First-principles data

Task: estimate the r2SCAN with HSE06 band edges result for substitutional nitrogen on the oxygen site in La2Si2O7 (lanthanum disilicate) (P1) (at (0.56, 0.63, 0.11), Wyckoff 1a).
Answer: PL band width W(300 K) for electron capture by the 0 state 0.80 eV

Task: estimate the DD-RSH-CAM result for F on O's site in cubic Y2O3 (Ia-3) (remark: further charges may be stable).
Answer: photoluminescence linewidth at 300 K for recombination of a valence-band hole with the defect in charge state 0 0.68 eV

Q: What does r2SCAN with HSE06 band edges give for substitutional carbon on the oxygen site in celestine (strontium sulfate) (Wyckoff site 4c, atomic coordinates 0.41, 0.25, 0.91)?
A: The PL band width W(300 K) for electron capture by the -1 state is 0.79 eV.

Q: What does r2SCAN with HSE06 band edges give for substitutional europium on the lanthanum site in LaNbO4 (lanthanum niobate) (I4_1/a) (remark: further charges may be stable)?
A: The photoluminescence linewidth at 300 K for recombination of a valence-band hole with the defect in charge state -1 is 0.48 eV.

Q: What does r2SCAN with HSE06 band edges give for substitutional manganese on the magnesium site in Mg2Ti3O8 (P6_3mc) (2b site (1/3, 2/3, 0.39)) (remark: further charges may be stable)?
A: The photoluminescence linewidth at 300 K for recombination of a valence-band hole with the defect in charge state +1 is 0.72 eV.

Task: estimate the r2SCAN+rVV10 with HSE06 band edges result for Te vacancy in Hf2TeS6 (C2/m).
Answer: PL band width W(300 K) for electron capture by the -3 state 0.38 eV

Task: estimate the r2SCAN with HSE06 band edges result for substitutional magnesium on the indium site in In2(CN2)3 (R-3c) (remark: further charges may be stable).
Answer: PL band width W(300 K) for electron capture by the 0 state 0.52 eV

Task: estimate the r2SCAN with HSE06 band edges result for a magnesium antisite on the hafnium site in Mg2HfO4 (C2/m) (remark: further charges may be stable).
Answer: PL band width W(300 K) for electron capture by the -1 state 0.75 eV